Computed values

CeZnCd (space group P$\bar{6}$2m, no. 189) was studied in rMS-RPBEl, where its density of electronic states g(E) within roughly 0.2 eV on either side of the Fermi level equals 1.838 states/eV per atom, its electron spin polarization in an energy window around E$_{F}$ equals 62.46 % and its largest on-site spin moment equals 0.776 μB.

Y3Sc3C2 (space group C2/m) (C2/m order with 50% unlike pairs) was studied in PBEsol, where its density of electronic states g(E) within roughly 0.2 eV on either side of the Fermi level equals 1.220 states/eV per atom and its E − E(C2 ordering) equals -1.194 meV per atom.

Within rMS-RPBEl, IrNiSi (space group P4/nmm, no. 129) is found to have a density of electronic states g(E) within roughly 0.2 eV on either side of the Fermi level of 0.792 states/eV per atom.

MoTaS$_{2}$Se$_{2}$ (space group P$\bar{6}$m2, no. 187) ((0001) in-plane biaxial strain of +1.6%) was studied in r2SCAN+rVV10, where its density of electronic states g(E) within roughly 0.2 eV on either side of the Fermi level equals 0.455 states/eV per atom.

LiNi$_{2}$Al (space group P4/mmm, no. 123) was studied in PBEsol, where its density of electronic states g(E) within roughly 0.2 eV on either side of the Fermi level equals 0.427 states/eV per atom, its mean Fermi speed equals 4.736 10⁵ m/s, its VRH shear modulus G equals 50.63 GPa, its VRH-averaged elastic modulus E equals 132.0 GPa, its single-crystal elastic constant C11 equals 144.3 GPa and its single-crystal elastic constant C12 equals 114.7 GPa.

bromine (space group Immm, no. 71) was studied in HSE06+D3(BJ), where its density of electronic states g(E) within roughly 0.2 eV on either side of the Fermi level equals 0.325 states/eV per atom and its mean Fermi speed equals 14.10 10⁵ m/s.

RbAg$_{3}$F$_{6}$ (space group Cmmm, no. 65) was studied in WC, where its density of electronic states g(E) within roughly 0.2 eV on either side of the Fermi level equals 0.420 states/eV per atom.

FeCo2Ga4 (space group I4/mmm) (-2.4% biaxial strain in the (001) plane) was studied in PBEsol (remark: doubtful), where its density of electronic states g(E) within roughly 0.2 eV on either side of the Fermi level equals 0.552 states/eV per atom and its avg. in-plane stress (+ = tension) equals -4.967 GPa.

Within r2SCAN, Cd$_{4}$SnTe$_{5}$ (space group I4/mmm, no. 139) is found to have a density of electronic states g(E) within roughly 0.2 eV on either side of the Fermi level of 0.231 states/eV per atom.

YHf$_{2}$Al$_{4}$ (space group I4/mmm, no. 139) was studied in PBEsol+SOC, where its density of electronic states g(E) within roughly 0.2 eV on either side of the Fermi level equals 0.819 states/eV per atom.

Within HSE06, CoPdAs (space group P4/nmm, no. 129) is found to have a density of electronic states g(E) within roughly 0.2 eV on either side of the Fermi level of 0.146 states/eV per atom.

Fe2Pt (space group P-3m1) (at 10 GPa) was studied in HSE06, where its density of electronic states g(E) within roughly 0.2 eV on either side of the Fermi level equals 0.378 states/eV per atom, its electron spin polarization in an energy window around E$_{F}$ equals -38.42 % and its largest on-site spin moment equals 3.429 μB.

Sc$_{6}$IrCo (space group I4/mmm, no. 139) was studied in PBEsol, where its density of electronic states g(E) within roughly 0.2 eV on either side of the Fermi level equals 1.363 states/eV per atom, its electron spin polarization in an energy window around E$_{F}$ equals 8.16 % and its largest on-site spin moment equals 0.828 μB.

Within PBEsol, Ga3PBi2 (space group P4/mmm) is found to have a density of electronic states g(E) within roughly 0.2 eV on either side of the Fermi level of 0.436 states/eV per atom.

Within r2SCAN, Cd$_{2}$InVAs$_{4}$ (space group I$\bar{4}$, no. 82) is found to have a density of electronic states g(E) within roughly 0.2 eV on either side of the Fermi level of 0.091 states/eV per atom.

Within PBEsol, ScPt$_{5}$As (space group P4/mmm, no. 123) (same cell size and shape as ScPt$_{5}$P) is found to have a density of electronic states g(E) within roughly 0.2 eV on either side of the Fermi level of 0.194 states/eV per atom, a VRH shear modulus G of 98.75 GPa, a VRH-averaged elastic modulus E of 263.7 GPa, a single-crystal elastic constant C11 of 375.3 GPa, a single-crystal elastic constant C12 of 216.8 GPa and a single-crystal elastic constant C13 of 210.3 GPa.